Simulation summary

Formula	Space group	Case	Theory	Remark	Result
Y3Ni7B2	No. 194	r2SCAN-optimized geometry	r2SCAN + spin-orbit coupling	-	resistivity–mean free path product for transport along a, constant-λ approximation 21.1 ×10⁻¹⁶ Ω m²; ρ₀λ product along c (constant mean free path approximation) 18.2 ×10⁻¹⁶ Ω m²; ρλ (constant λ, from direction-averaged σ) 20.0 ×10⁻¹⁶ Ω m²
Li2AgSn	No. 216	r2SCAN-optimized geometry	r2SCAN + spin-orbit coupling	-	product of bulk resistivity and electron mean free path, ρ₀λ, for constant mean free path 12.4 ×10⁻¹⁶ Ω m²
B2 RuGa	Pm-3m	r2SCAN structure	r²SCAN	-	product of bulk resistivity and electron mean free path, ρ₀λ, for constant mean free path 5.83 ×10⁻¹⁶ Ω m²
CuAu-type MgIn	-	-	HSE	not checked against measurements	resistivity–mean free path product for transport along a, constant-λ approximation 7.61 ×10⁻¹⁶ Ω m²; ρ₀λ product along c (constant mean free path approximation) 8.68 ×10⁻¹⁶ Ω m²; direction-averaged ρ₀λ product (constant mean free path approximation) 7.94 ×10⁻¹⁶ Ω m²
Y3Cu4Si4	Immm	r2SCAN structure, axes a < b < c	GGA-PBEsol	-	resistivity–mean free path product for transport along a, constant-λ approximation 21.0 ×10⁻¹⁶ Ω m²; b-axis ρ₀λ figure of merit in the constant-mean-free-path approximation 28.9 ×10⁻¹⁶ Ω m²; ρ₀λ product along c (constant mean free path approximation) 47.8 ×10⁻¹⁶ Ω m²; ρλ (constant λ, from direction-averaged σ) 29.1 ×10⁻¹⁶ Ω m²
LaB6	No. 221	r2SCAN-optimized geometry	r²SCAN	-	product of bulk resistivity and electron mean free path, ρ₀λ, for constant mean free path 16.5 ×10⁻¹⁶ Ω m²
L12 NbZn3	Pm-3m	-	GGA-PBEsol	not checked against measurements	product of bulk resistivity and electron mean free path, ρ₀λ, for constant mean free path 14.7 ×10⁻¹⁶ Ω m²
Pd3Tl2Se2	No. 166	r2SCAN-optimized geometry	LAK	-	resistivity–mean free path product for transport along a, constant-λ approximation 23.1 ×10⁻¹⁶ Ω m²; ρ₀λ product along c (constant mean free path approximation) 25.8 ×10⁻¹⁶ Ω m²; ρλ (constant λ, from direction-averaged σ) 24.0 ×10⁻¹⁶ Ω m²
YMgZn	No. 189	r2SCAN-optimized geometry	HSE	-	resistivity–mean free path product for transport along a, constant-λ approximation 26.5 ×10⁻¹⁶ Ω m²; ρ₀λ product along c (constant mean free path approximation) 9.39 ×10⁻¹⁶ Ω m²; ρλ (constant λ, from direction-averaged σ) 16.5 ×10⁻¹⁶ Ω m²
W	Im-3m	-	r2SCAN + spin-orbit coupling	not checked against measurements	product of bulk resistivity and electron mean free path, ρ₀λ, for constant mean free path 10.3 ×10⁻¹⁶ Ω m²
Y3Pd4	No. 148	r2SCAN-optimized geometry	r²SCAN	-	resistivity–mean free path product for transport along a, constant-λ approximation 27.2 ×10⁻¹⁶ Ω m²; ρ₀λ product along c (constant mean free path approximation) 22.9 ×10⁻¹⁶ Ω m²; ρλ (constant λ, from direction-averaged σ) 25.6 ×10⁻¹⁶ Ω m²
SrAs3	No. 12	structure relaxed with r2SCAN, axes chosen so that a > b > c	LAK	without dispersion, so weakly bound layers or chains may lie too far apart; its Fermi surface is small, so slight doping could change this greatly	ρλ (constant λ, from direction-averaged σ) 2010 ×10⁻¹⁶ Ω m²
Ca5Au2	No. 15	crystal structure from r²SCAN, cell edges b, c, a in order of increasing length	r²SCAN	-	ρλ (constant λ, from direction-averaged σ) 22.0 ×10⁻¹⁶ Ω m²
Hf2Pt3	No. 139	r2SCAN-optimized geometry	r²SCAN	the lattice has imaginary phonons at 295 K in one or more functionals	resistivity–mean free path product for transport along a, constant-λ approximation 11.7 ×10⁻¹⁶ Ω m²; ρ₀λ product along c (constant mean free path approximation) 18.5 ×10⁻¹⁶ Ω m²; ρλ (constant λ, from direction-averaged σ) 13.3 ×10⁻¹⁶ Ω m²
alpha-MgPd3	-	r2SCAN-optimized geometry	r²SCAN	-	resistivity–mean free path product for transport along a, constant-λ approximation 11.1 ×10⁻¹⁶ Ω m²; ρ₀λ product along c (constant mean free path approximation) 20.3 ×10⁻¹⁶ Ω m²; ρλ (constant λ, from direction-averaged σ) 13.1 ×10⁻¹⁶ Ω m²
C16 Zr2Ni	I4/mcm	r2SCAN structure	HSE	-	resistivity–mean free path product for transport along a, constant-λ approximation 14.8 ×10⁻¹⁶ Ω m²; ρ₀λ product along c (constant mean free path approximation) 19.1 ×10⁻¹⁶ Ω m²; ρλ (constant λ, from direction-averaged σ) 16.0 ×10⁻¹⁶ Ω m²